Compound  Space group  Case  Functional  Remark  Result
SiH(N(CH3)2)3(g) + BH3(g) → SiH2(N(CH3)2)2(g) + BH2N(CH3)2(g)  -  -  ωB97M-V//ωB97X-D3(BJ)  not checked against measurements  ΔH of reaction at 298 K -93.5 kJ mol⁻¹; ΔGr at 1 bar and 100 °C -102.5 kJ mol⁻¹; ΔGr at 1 bar and 200 °C -105.2 kJ mol⁻¹; ΔGr at 1 bar and 300 °C -107.8 kJ mol⁻¹; ΔGr at 1 bar and 400 °C -110.4 kJ mol⁻¹
quartz (SiO2)  P3221, no. 154  Ge_Si-Na_i associate, charge 0, spin 1/2, about C1 symmetry, nucleus: Na with 6 O at 2.19 to 2.41 Å, part of the defect, 2.76 Å from the atom with the most spin  DFT-HSE06  this charge is never the stable one  ²³Na nuclear quadrupole coupling constant -3.86 MHz; asymmetry parameter η 0.43; spin-up minus spin-down electron count in the atom's Voronoi cell 0.001 electrons